Task: estimate the optB86b-vdW result for neutral Va_Na (site 2 of 2) in monoclinic Na₂AcBiSe₄ [P2/m] (vs. pure elements, 32 atoms/cell) (remark: doubtful: it includes the strain energy of another functional's geometry).
Answer: energy of formation 2.95 eV

Q: What does DFT-LDA give for neutral Zr_V in rhombohedral VZrCN [R3̄m] (vs. pure elements, 32 atoms/cell) (remark: doubtful: it includes the strain energy of another functional's geometry)?
A: The energy of formation is -2.05 eV.